Computed values

SevenNet-l3i5 (machine-learned potential) predicts that Ta (Im-3m) (+2.4% uniaxial strain along [110]) has an energy relative to the unstrained cell of 1.539 meV/atom and a uniaxial stress, positive in tension of 1.062 GPa. DFT-PBEsol gives rutile SnO2 (+2.4% (110) biaxial strain) an energy relative to the unstrained cell of 20.43 meV/atom and a mean in-plane stress, positive in tension of 10.93 GPa. GFN1-xTB (tight binding) gives orthorhombic Al2InP3 (Pmm2, orthorhombic) (-2.4% (010) biaxial strain) an energy relative to the unstrained cell of 10.51 meV/atom and a mean in-plane stress, positive in tension of -3.099 GPa. PBE+D3(BJ) gives cubic GaAs (+3% biaxial strain parallel to (001), zero out-of-plane strain) an energy relative to the unstrained cell of 18.35 meV/atom and a mean in-plane stress, positive in tension of 3.925 GPa. SevenNet-l3i5 (machine-learned potential) predicts that monoclinic Al3Ga3Ni2Pt2 (Pm, monoclinic) (+3% biaxial strain parallel to (001), zero out-of-plane strain) has an energy relative to the unstrained cell of 23.67 meV/atom and a mean in-plane stress, positive in tension of 7.636 GPa. DFT-PBE gives trigonal Cd5PbSe6 (P3m1, trigonal) (+1.2% (0001) biaxial strain) an energy relative to the unstrained cell of 1.568 meV/atom and a mean in-plane stress, positive in tension of 0.767 GPa. DFT-PBE predicts that tetragonal TiPbO3 (P4mm, tetragonal) (+1.2% (100) biaxial strain) has an energy relative to the unstrained cell of 1.200 meV/atom and a mean in-plane stress, positive in tension of 1.266 GPa. DFT-HSE06 predicts that cubic ordered Al0.75Ga0.25As (P-43m, cubic) (+4.5% (111) biaxial strain) (remark: doubtful: it includes the strain energy of another functional's geometry) has an energy relative to the unstrained cell of 67.20 meV/atom. DFT-PBEsol predicts that orthorhombic AlSc3YN5 (Imm2, orthorhombic) (-1.2% (010) biaxial strain) has an energy relative to the unstrained cell of 5.044 meV/atom and a mean in-plane stress, positive in tension of -5.916 GPa. r2SCAN+D3(BJ) gives monoclinic ordered SnTe1.5S0.5 (Cm, monoclinic) (+3% (010) biaxial strain) (remark: doubtful) an energy relative to the unstrained cell of 7.677 meV/atom. MACE-MPA-0 (machine-learned potential) gives rutile (TiO2) (under uniaxial strain of +2% in the [001] direction) an energy relative to the unstrained cell of 4.407 meV/atom and a uniaxial stress, positive in tension of 6.569 GPa. PET-OMat-S (machine-learned potential) gives Ta2W2Mo (I4mm) (+1% biaxial strain in the (001) plane) an energy relative to the unstrained cell of 3.990 meV/atom and a mean in-plane stress, positive in tension of 3.775 GPa. PET-MAD-S 1.6 (machine-learned potential) gives monoclinic MoNbW2Ge2Si6 (Pm, monoclinic) (-2% (001) biaxial strain) an energy relative to the unstrained cell of 14.47 meV/atom and a mean in-plane stress, positive in tension of -8.767 GPa. DFT-PBEsol predicts that rutile HfO2 (P42/mnm) (-1% uniaxial strain along [100]) has an energy relative to the unstrained cell of 0.564 meV/atom and a uniaxial stress, positive in tension of -1.348 GPa. DFT-PBEsol predicts that 10H-ZnS (+1.6% (10-10) biaxial strain) has an energy relative to the unstrained cell of 3.792 meV/atom and a mean in-plane stress, positive in tension of 2.115 GPa. PET-OMAD-S (machine-learned potential) gives orthorhombic Ta2O5 (Cmmm, orthorhombic) (under uniaxial strain of +1% in the [010] direction) an energy relative to the unstrained cell of 1.064 meV/atom and a uniaxial stress, positive in tension of 2.470 GPa. SevenNet-l3i5 (machine-learned potential) predicts that trigonal NdLaO3 (P3m1, trigonal) (+0.8% (0001) biaxial strain) has an energy relative to the unstrained cell of 1.434 meV/atom and a mean in-plane stress, positive in tension of 1.773 GPa. MACE-MPA-0 (machine-learned potential) gives orthorhombic MoTi3N2 (Imm2, orthorhombic) (-2% (100) biaxial strain) an energy relative to the unstrained cell of 9.675 meV/atom and a mean in-plane stress, positive in tension of -6.443 GPa. DFT-PBEsol predicts that trigonal SiC (P3m1, trigonal) (+2.4% biaxial strain parallel to (10-10), zero out-of-plane strain) has an energy relative to the unstrained cell of 20.10 meV/atom and a mean in-plane stress, positive in tension of 12.64 GPa. PET-OMat-S (machine-learned potential) gives zinc-blende InAs (F-43m, cubic) (under uniaxial strain of -0.75% in the [111] direction) an energy relative to the unstrained cell of 0.458 meV/atom and a uniaxial stress, positive in tension of -0.641 GPa. PBE+D3(BJ) predicts that MoSTe (P-3m1) (+3% biaxial strain in the (0001) plane, other dimensions held) has an energy relative to the unstrained cell of 22.64 meV/atom and a mean in-plane stress, positive in tension of 5.647 GPa. DFT-r2SCAN gives NaTaSO2 (P4/mmm) (+2% biaxial strain in the (110) plane, other dimensions held) an energy relative to the unstrained cell of 11.68 meV/atom and a mean in-plane stress, positive in tension of 6.077 GPa. DFT-r2SCAN predicts that alpha-Ta2C (-1.2% (0001) biaxial strain) (remark: doubtful: it includes the strain energy of another functional's geometry) has an energy relative to the unstrained cell of 13.74 meV/atom. MACE-MPA-0+D3(BJ) (machine-learned potential) predicts that monoclinic Ti4N4SO (Cm, monoclinic) (shear strain of +1.5% between the [100] and [010] directions) has an energy relative to the unstrained cell of 0.166 meV/atom and a shear stress of 0.214 GPa. r2SCAN+rVV10 gives Na3PaF8 (I4/mmm) (+1.2% uniaxial strain along [001]) an energy relative to the unstrained cell of 0.555 meV/atom and a uniaxial stress, positive in tension of 1.153 GPa. SevenNet-l3i5 (machine-learned potential) gives monoclinic Al3Ga2InP6 (Cm, monoclinic) (under uniaxial strain of -0.8% in the [001] direction) an energy relative to the unstrained cell of 0.300 meV/atom and a uniaxial stress, positive in tension of -0.552 GPa. DFT-PBE gives orthorhombic ordered Mg0.25Cd0.75S (Amm2, orthorhombic) (under uniaxial strain of -3% in the [001] direction) an energy relative to the unstrained cell of 2.002 meV/atom and a uniaxial stress, positive in tension of -0.773 GPa. DFT-PBEsol gives rhombohedral NbTaLi2O6 (R-3, rhombohedral) (under uniaxial strain of +0.5% in the [11-20] direction) an energy relative to the unstrained cell of 0.133 meV/atom and a uniaxial stress, positive in tension of 1.101 GPa. DFT-PBEsol gives trigonal GaInCu2O4 (P-3m1, trigonal) (+2.4% biaxial strain parallel to (0001), zero out-of-plane strain) an energy relative to the unstrained cell of 10.76 meV/atom and a mean in-plane stress, positive in tension of 5.923 GPa. SevenNet-0 (machine-learned potential) predicts that monoclinic SnSi2O6 (C2/c, monoclinic) (-1% (100) biaxial strain) has an energy relative to the unstrained cell of 1.635 meV/atom and a mean in-plane stress, positive in tension of -2.077 GPa. PET-OMAD-S (machine-learned potential) predicts that B11 CuTi (+2.25% (001) biaxial strain) has an energy relative to the unstrained cell of 8.970 meV/atom and a mean in-plane stress, positive in tension of 4.588 GPa. rigid-ion Morse (force field) gives tetragonal ordered Mg0.5Zn0.5O (P4/mmm, tetragonal) (under uniaxial strain of +1.5% in the [110] direction) an energy relative to the unstrained cell of 1.472 meV/atom and a uniaxial stress, positive in tension of 3.285 GPa.